r2SCAN+rVV10 gives a (110)-oriented surface of GaNiV [I4mm] (15.1 Å film) a calculated Eg of 0.00 eV. PET-OMAD-S (machine-learned potential) gives Ga4V2Ca [I4/mmm] a bulk modulus K of 105 GPa. r²SCAN gives the (010) surface of Y2SSe2 [Immm] (5.6 Å film) an ionization energy of 5.87 eV. GGA-PBEsol predicts that Ti2NbPd8 [C2/m] has a volume per atom of 14.8 Å³/atom. GGA-PBEsol gives KCrOsO6 [P312] (remark: not the ground state) a N(E) within ~0.2 eV of EF of 0.573 states/eV per atom, a spin polarisation of the electronic states near the Fermi level of 11.50 % and a largest local magnetic moment (spin contribution) of 1.356 μB. SG4 gives neutral antisite Cu on the Pt sublattice (site 1 of 4) in Cu3Pt2 [Pm] (30-atom cell, Cu-rich) (remark: doubtful: it includes the strain energy of another functional's geometry) a formation energy E_f of -0.10 eV. mBEEF predicts that a neutral Ag vacancy in MgAg2Ga5 [Pbam] (32-atom cell, from the pure elements) (remark: doubtful: it includes the strain energy of another functional's geometry) has a formation energy E_f of 0.01 eV. HSE gives a substitutional Ag impurity at the Cu site in CuYSTe [R-3m] (25% Ag) an a of 4.436 Å, a lattice constant c of 34.13 Å, an average bond length at the dopant site (4 nearest neighbors) of 2.792 Å and an atomic volume change ΔΩ/Ω0 of 2.307 %. HISS gives a (001)-oriented surface of Y2Se3 (yttrium(III) selenide) [Fddd] (6.0 Å film) (remark: doubtful: it includes the strain energy of another functional's geometry) a surface formation energy of 0.56 J m-2. r²SCAN gives a (010)-oriented surface of ordered Zr0.4Ti0.6N [Immm] (6.6 Å film) a surface formation energy of 1.48 J m-2. r²SCAN predicts that a neutral In monovacancy (site 1 of 2) in AlIn2ScN4 [P2/m] (32-atom cell, from the pure elements) (remark: doubtful) has a formation energy E_f of 3.61 eV. EAM (force field) gives CuCoTi6 [I4/mmm] an elastic stiffness coefficient c44 of 80.10 GPa, a Poisson's ratio νH in the Hill approximation of 0.362, a polycrystalline longitudinal sound velocity of 5.523 km s⁻¹, an aggregate shear-wave velocity VS of 2.565 km s⁻¹ and a Debye temperature (elastic) of 340.4 K. optB88-vdW gives a neutral Cu monovacancy (site 3 of 3) in Sn5Cu6Au [P-6m2] (36-atom cell, from the pure elements) (remark: doubtful: it includes the strain energy of another functional's geometry) a formation energy E_f of -0.20 eV. DFT-LDA predicts that SnCu2Au [Amm2] (remark: doubtful: it includes the strain energy of another functional's geometry) has a formation energy of 0.04 eV/atom. HSE06+D3 gives an ultrathin sheet of H3CdSI3 [P1] (1 layer) a calculated minimum direct energy gap of 3.888 eV. BEEF-vdW predicts that a substitutional Pd impurity at the Se site (site 1 of 2) in gamma-indium monoselenide [R3m] (12.5% Pd) has a calculated highest occupied to lowest unoccupied eigenvalue gap of 0.149 eV.